First-principles data

Formula  System  Method  Result
subsurface interstitial N under the Rh(100) surface  the most weakly bound atom of an adsorbed layer of 5.2 N atoms/nm² (3 per cell), with the others left on the surface, most stable site up to 2.15 Å deep  rev-vdW-DF2  height of N relative to the top atomic plane of the clean surface -0.56 Å; shortest d(N–Rh) 1.84 Å; d(N–N) to the nearest other atom of the adlayer 3.58 Å; q_Bader(N) -0.73 e
N adatom on the stepped Ru(10-15) surface  weakest-bound of 5 N_ads per cell (4.9 nm⁻²), lowest-energy site, the rest coadsorbed  rev-vdW-DF2  height of N relative to the top atomic plane of the clean surface 0.54 Å; shortest d(N–Ru) 1.91 Å; d(N–N) to the nearest other atom of the adlayer 4.63 Å; q_Bader(N) -0.82 e